DFT results

ordered Sr0.5Ca1.5Ga (space group P4mm) was studied in DFT-r2SCAN, where its Drude ħω_p (rms average over x, y and z) equals 3.992 eV, its in-plane Drude plasma frequency equals 4.261 eV, its ω_p ∥ c equals 3.391 eV, its bulk resistivity × MFP, directional mean equals 18.98 10⁻¹⁶ Ω m², its ρλ figure of merit for basal-plane transport equals 17.41 10⁻¹⁶ Ω m² and its ρ_0 × λ (∥ c) equals 23.16 10⁻¹⁶ Ω m².
Ru2W3CN4 (space group P3m1) was studied in AM05, where its DOS near E_F (about ±0.2 eV) equals 0.610 states/eV per atom, its spin polarisation near the Fermi level equals 1.55 % and its largest on-site spin moment equals 0.117 μ_B.
Within r²SCAN+D3(BJ), InSbSeTe2 (space group C2/m) (uniaxial strain ε = +2% along [010]) (remark: without LO-TO splitting) is found to have a maximum zone-center phonon frequency (no LO-TO splitting) of 183 cm-1.
MgCu2Ga (space group P4/mmm) was studied in AM05, where its DOS near E_F (about ±0.2 eV) equals 0.268 states/eV per atom and its mean Fermi speed equals 10.78 10⁵ m/s.
Within evGW0@r²SCAN, ScHfTaO6 (space group P42nm) (under uniaxial strain of +4.5% in the [100] direction, other dimensions fixed) is found to have a calculated direct band gap of 5.394 eV.
Within DFT-r2SCAN, Sr3ZnIn2 (space group P4/mmm) (in the unit cell of Sr3MgIn2) is found to have a DOS near E_F (about ±0.2 eV) of 0.620 states/eV per atom, a Drude ħω_p (rms average over x, y and z) of 4.993 eV, an in-plane Drude plasma frequency of 5.030 eV, an ω_p ∥ c of 4.918 eV, a bulk resistivity × MFP, directional mean of 15.02 10⁻¹⁶ Ω m² and a ρλ figure of merit for basal-plane transport of 14.95 10⁻¹⁶ Ω m².
Within DFT-HSE06, Rh3AsP (space group I212121) (+2.4% equibiaxial strain in (100)) is found to have an average volume per atom of 14.7 A^3/atom.
Sc6Ir3CuAg2 (space group Immm) was studied in PET-OMat-S (machine-learned potential), where its formation energy equals -0.68 eV atom⁻¹.
ordered Zr0.25Ti0.75S2 (space group R-3m) was studied in SCAN (remark: doubtful: it includes the strain energy of another functional's geometry), where its formation energy equals -1.60 eV atom⁻¹.
Within DFT-r2SCAN, CsC2O2 (space group C2/m) (+1.2% uniaxial strain along [010]) is found to have a maximum first-shell bond length around cesium of 3.172 Å and a mean ε_trans of -0.543 %.
NbAuAl (space group P-6m2) (on the lattice of HfAuAl) was studied in DFT-HSE06, where its lowest zone-centre optic mode frequency (negative when imaginary) equals 66.91 cm-1.
Within DFT-r2SCAN, wurtzite-derived beryllium silicon nitride is found to have a formation energy of -1.40 eV atom⁻¹.
ordered Mg0.25Hg0.75S0.75Te0.25 (space group Pmn21) was studied in r²SCAN+SOC, where its average volume per atom equals 27.1 A^3/atom.
Within PBEsol+DMFT, NiAs-type NbS (space group P63/mmc) (+1.5% biaxial strain in the (10-10) plane) is found to have a max. long-lived d moment (PM state) of 0.131 μ_B, a highest instantaneous on-site magnetic moment of the d electrons of 1.696 μ_B and a QP mass enhancement of 1.128.
Mn5Rh (space group P-62m) was studied in OFR2, where its average volume per atom equals 10.9 A^3/atom.
Within DFT-HSE06, In2AlAs3 (space group Cm) (remark: doubtful: it includes the strain energy of another functional's geometry) is found to have a formation energy of -0.08 eV atom⁻¹.
Cs2AgCl (space group P4/mmm) was studied in DFT-PBEsol, where its single-crystal elastic constant C13 equals 8.40 GPa, its single-crystal elastic constant C33 equals 28.34 GPa, its single-crystal elastic constant C44 equals 9.18 GPa, its Poisson's ratio (Voigt–Reuss–Hill average) equals 0.238, its longitudinal acoustic velocity (polycrystalline average) equals 2.361 km s⁻¹ and its transverse wave speed c_T in a polycrystalline solid equals 1.383 km s⁻¹.
Ge5C3 (space group Cm) was studied in GFN1-xTB (tight binding), where its DOS near E_F (about ±0.2 eV) equals 0.160 states/eV per atom, its Hill shear modulus equals 37.23 GPa, its Hill-averaged Young's modulus equals 99.10 GPa, its Poisson's ratio (Voigt–Reuss–Hill average) equals 0.331, its longitudinal acoustic velocity (polycrystalline average) equals 5.245 km s⁻¹ and its transverse wave speed c_T in a polycrystalline solid equals 2.637 km s⁻¹.
B4P3Sb (space group P3m1) (uniaxial strain ε = +1% along [1-100]) was studied in DFT (LDA), where its average volume per atom equals 12.9 A^3/atom.
Within DFT-PBEsol, Pd9Al2Sn (space group P-3m1) is found to have a DOS near E_F (about ±0.4 eV) of 0.683 states/eV per atom, a Hill shear modulus of 59.22 GPa, a Hill-averaged Young's modulus of 160.7 GPa, a maximum phonon frequency at Γ (simulation cell) of 238.0 cm-1, a Poisson's ratio (Voigt–Reuss–Hill average) of 0.357 and a longitudinal acoustic velocity (polycrystalline average) of 5.011 km s⁻¹.
Within DFT-PBEsol, LaScGa2 (space group P4/mmm) (uniaxial strain ε = +1% along [001]) is found to have a DOS near E_F (about ±0.2 eV) of 0.599 states/eV per atom, a mean Fermi speed of 3.710 10⁵ m/s, a strain-induced change in total energy of 0.540 meV/atom and a longitudinal stress in uniaxial tension (+) or compression (−) of 0.812 GPa.
Within WC, CaPdBr5 (space group C2/c) (remark: doubtful: it includes the strain energy of another functional's geometry) is found to have a formation energy of -1.15 eV atom⁻¹.
Ba2MgF6 (space group I4/mmm) was studied in DFT-PBEsol, where its formation energy equals -3.77 eV atom⁻¹.
Within DFT (LDA), ordered In0.75Al0.25P (space group R3m) (remark: doubtful: it includes the strain energy of another functional's geometry) is found to have a formation energy of -0.29 eV atom⁻¹.
Within BEEF-vdW, Ga3Al2BP6 (space group P3m1) is found to have a calculated energy gap of 0.78 eV.
Within DFT-PBEsol, ordered In0.8Ga0.2P0.2As0.8 (space group Imm2) is found to have a lowest zone-centre optic mode frequency (negative when imaginary) of 42.30 cm-1.
ordered Ge0.1Sn0.9 (space group R3m) (+3% equibiaxial strain in (0001)) was studied in SevenNet-l3i5 (machine-learned potential), where its strain-induced change in total energy equals 6.636 meV/atom and its mean in-plane stress (negative in compression) equals 1.010 GPa.
Within MS2, Cu4SnPbTe6 (space group Cm) (remark: doubtful: it includes the strain energy of another functional's geometry) is found to have a formation energy referenced to the Imm2 phases of Cu2SnTe3 and Cu2PbTe3 of -1.385 meV/atom.
ilmenite-type zinc metatitanate was studied in DFT-PBEsol, where its lowest zone-centre optic mode frequency (negative when imaginary) equals 135.2 cm-1, its orientation-averaged phonon thermal conductivity at 300 K equals 5.843 W/(m K), its phonon thermal conductivity κ_ph in the plane normal to c at 300 K equals 6.205 W/(m K), its c-axis component of the lattice thermal conductivity tensor at 300 K equals 5.120 W/(m K) and its κ_l,avg (300 K, no isotope scattering) equals 5.890 W/(m K).
Within DFT-PBEsol, ordered CdS0.4Se0.6 (space group R3m) (-0.5% equibiaxial strain in (0001)) (remark: without LO-TO splitting) is found to have a maximum zone-center phonon frequency (no LO-TO splitting) of 288 cm-1.
In2Se2S (space group Cm) was studied in MACE-MPA-0+D3(BJ) (machine-learned potential), where its bulk modulus B_0 equals 32 GPa.
Within DFT-HSE06, VGeO4 (space group I-4) is found to have a formation energy of -2.08 eV atom⁻¹.